DFT results

OH-terminated m-HfO₂(1̄11) (terminal OH: 2.3 nm⁻², bridging OH: 2.3 nm⁻²), surface Hf atom (bonded to 6 O, and to O of the adsorbate; 1.8 Å below the adsorbate-free surface's top heavy atom; one of 2 alike) beside reacted tBuCOOH (split into C5H9O2 (on Hf) and H (on O)), 0.76 nm⁻² coverage / r2SCAN+rVV10 (remark: other products may be lower) / shortest Hf–O bond length 2.07 Å / max. Hf-O bond distance 2.26 Å / bond length between surface Hf and adsorbate O 2.20 Å